{"formula": "CaLaRh4In2", "sg": "P-6m2, #187", "xc": "HSE06", "average DOS within approximately ±0.2 eV of the Fermi level [states/eV per atom]": 0.353}
{"formula": "Cu5Sb", "case": "(010) slab, thickness ≈ 8 Å, Bi substituted for the outermost Sb", "xc": "LDA", "remark": "doubtful", "average DOS within approximately ±0.2 eV of the Fermi level [states/eV per atom]": 0.237}
{"formula": "Ag2Al(101) surface", "sg": "P4/nmm, #129", "case": "11.1-Å-thick slab", "xc": "r2SCAN", "average DOS within approximately ±0.2 eV of the Fermi level [states/eV per atom]": 0.343}
{"formula": "BaMgIn3(100) surface", "sg": "I-4m2, #119", "case": "4.8-Å-thick slab", "xc": "vdW-DF-C09", "average DOS within approximately ±0.2 eV of the Fermi level [states/eV per atom]": 0.458}
{"formula": "PtPd3", "sg": "I4/mmm", "case": "(100) surface, 3.9 Å film", "xc": "r2SCAN+SOC", "average DOS within approximately ±0.2 eV of the Fermi level [states/eV per atom]": 1.740}
{"formula": "YNi2Ge", "case": "(10-10) slab, about 10 Å thick, orientation given in the ordered crystal's axes, with gold in place of the outermost nickel", "xc": "HSE06", "average DOS within approximately ±0.2 eV of the Fermi level [states/eV per atom]": 0.481}
{"formula": "Au3Cu2", "sg": "C2/m", "xc": "HSE03+SOC", "average DOS within approximately ±0.2 eV of the Fermi level [states/eV per atom]": 0.241}
{"formula": "TiSi(010) surface", "sg": "Cmcm, #63", "case": "18.6-Å-thick slab", "xc": "HSE12s", "average DOS within approximately ±0.2 eV of the Fermi level [states/eV per atom]": 0.515}
{"formula": "Ti2Nb2In", "case": "(010) slab, ~11 Å thick, indexed on the ordered crystal's axes", "xc": "r2SCAN", "average DOS within approximately ±0.2 eV of the Fermi level [states/eV per atom]": 1.229}
{"formula": "Hf3NbC2Si2(11-20) surface", "sg": "P3m1, #156", "case": "8.0-Å-thick slab", "xc": "r2SCAN+rVV10", "average DOS within approximately ±0.2 eV of the Fermi level [states/eV per atom]": 0.385}
{"formula": "Sc2TiRu3Si3(010) surface", "sg": "Amm2, #38", "case": "17.4-Å-thick slab", "xc": "r2SCAN+rVV10", "average DOS within approximately ±0.2 eV of the Fermi level [states/eV per atom]": 0.478}
{"formula": "LaSc5Zn4(101) surface", "sg": "P4/mmm, #123", "case": "9.8-Å-thick slab", "xc": "HSE06", "average DOS within approximately ±0.2 eV of the Fermi level [states/eV per atom]": 0.688}